Simulation summary

Compound, Space group, Case, Theory, Remark, Result
Cu-for-Al substitution at the Σ5 (210)[001] symmetric tilt grain boundary in NiAl of CsCl type, -, solute coverage of one atom per 0.73 nm², RPBE, not checked against measurements, solute segregation energy to the energetically preferred site from a substitutional site in bulk NiAl (negative if bound) -0.13 eV
ordered Hf0.5Zr0.5O2, "Pc, no. 7", "carbon–fluorine complex (C(O)–F(O)), polar orthorhombic phase, Hf and Zr in alternate (001) planes, charge 0, spin 1/2, on the O site with 1 Hf and 2 Zr at a mean 2.11 Å and the O site with 2 Hf and 2 Zr at a mean 2.19 Å, about C1 symmetry, nucleus: O with 2 Zr at 2.13 to 2.25 Å and 2 Hf at 2.15 to 2.25 Å, 2.55 Å from the atom with the most spin", r2SCAN on HSE06 geometries, this charge is never the stable one; in a test radical the isotropic part was over 25% off the all-electron value, "isotropic hyperfine interaction with the oxygen-17 nucleus -32.0 MHz; axial component of the ¹⁷O hyperfine tensor, (A∥ − A_iso)/2 -9.46 MHz"
corundum (aluminium oxide), -, "nickel in an interstitial position (Ni(i)), charge +1, spin 1/2, about Ci symmetry, nucleus: Ni with 6 O at 2.01 to 2.13 Å and 2 Al at 2.18 Å, part of the defect and with the most spin", DD-PBE0 on HSE06 geometries, not checked against measurements, eQV_zz/h for ⁶¹Ni -85.3 MHz
4H-carborundum, "P63mc, no. 186", "platinum in an interstitial position (Pt(i)), 4H polytype, charge +1, spin 1/2, about C1 symmetry, nucleus: Pt with 3 C at 1.93 to 2.18 Å and 4 Si at 2.14 to 2.53 Å, part of the defect, 1.93 Å from the atom with the most spin", DD-PBE0 on HSE06 geometries, -, Voronoi atomic spin population ρ 0.152 electrons